With PET-OMat-S (machine-learned potential), we obtain for copper cobaltite spinel (ε_biax = +1.6% in the (001) plane, all other strains zero) an energy relative to the unstrained cell of 6.111 meV/atom and a mean in-plane stress, positive in tension of 6.245 GPa. Calculations on zinc-blende SiGe ((001) plane strained biaxially by -0.75%) with WC yield an energy relative to the unstrained cell of 1.149 meV/atom and a mean in-plane stress, positive in tension of -1.166 GPa. With MEAM (force field), we obtain for CoCu3 in Cmmm (+2% uniaxial strain along [100]) an energy relative to the unstrained cell of 2.130 meV/atom and a uniaxial stress, positive in tension of 2.792 GPa. With rigid-ion Morse (force field), we obtain for SnSi2O6 in C222 ((001) plane strained biaxially by +3%) an energy relative to the unstrained cell of 8.692 meV/atom and a mean in-plane stress, positive in tension of 2.748 GPa. Calculations on zinc-blende aluminium arsenide (applied [110]–[001] shear of +2.25%) with PET-OMat-S (machine-learned potential) yield an energy relative to the unstrained cell of 1.978 meV/atom and a shear stress of 1.180 GPa. Calculations on WTi3O8 in C2/m (ε_biax = +2.25% in the (010) plane, all other strains zero) with CHGNet 0.3.0 (machine-learned potential) yield an energy relative to the unstrained cell of 11.01 meV/atom and a mean in-plane stress, positive in tension of 6.747 GPa. Calculations on double perovskite MgLa2ZrO6 (+0.75% axial strain in the [100] direction) with PBEsol yield an energy relative to the unstrained cell of 0.405 meV/atom and a uniaxial stress, positive in tension of 1.485 GPa. Calculations on Hg6S2SeTe3 in Cm ((001) plane strained biaxially by -2%) with MACE-MPA-0+D3(BJ) (machine-learned potential) yield an energy relative to the unstrained cell of 3.268 meV/atom and a mean in-plane stress, positive in tension of -0.852 GPa. Calculations on ScAl5N6 in R3 (+3% biaxial strain in the (11-20) plane) with PET-OMAD-S (machine-learned potential) yield an energy relative to the unstrained cell of 18.17 meV/atom and a mean in-plane stress, positive in tension of 8.732 GPa. Calculations on CdZn4Se5 in I-4m2 ((100) plane strained biaxially by -2%) with PET-OMAD-S (machine-learned potential) yield an energy relative to the unstrained cell of 6.385 meV/atom and a mean in-plane stress, positive in tension of -2.188 GPa. Calculations on Zn2SSe in P-4m2 (+3% biaxial strain in the (001) plane) with PET-OMat-S (machine-learned potential) yield an energy relative to the unstrained cell of 9.635 meV/atom and a mean in-plane stress, positive in tension of 2.257 GPa. With PBE, we obtain for K2PtC2 in P-3m1 ((0001) plane strained biaxially by -1%) an energy relative to the unstrained cell of 1.646 meV/atom and a mean in-plane stress, positive in tension of -0.579 GPa. Calculations on rutile vanadium(IV) oxide in P42/mnm (ε_biax = +2% in the (001) plane, all other strains zero) with PBEsol (remark: doubtful) yield an energy relative to the unstrained cell of 12.08 meV/atom. Calculations on Co4GeSi3 in R3 (applied [11-20]–[0001] shear of +2.25%) with PET-OMat-S (machine-learned potential) yield an energy relative to the unstrained cell of 1.753 meV/atom and a shear stress of 2.215 GPa. With MACE-MPA-0 (machine-learned potential), we obtain for TiVFe2 in P4/mmm (+3.6% [001] uniaxial strain, lateral dimensions fixed) an energy relative to the unstrained cell of 12.94 meV/atom and a uniaxial stress, positive in tension of 9.046 GPa. With GFN1-xTB (tight binding), we obtain for CoPtNi2Si4 in P21/m (ε_biax = +1.6% in the (001) plane, all other strains zero) (remark: doubtful: it relaxed to a cell whose proportions differ from the given one's by over 8%) an energy relative to the unstrained cell of 6.571 meV/atom and a mean in-plane stress, positive in tension of 4.244 GPa.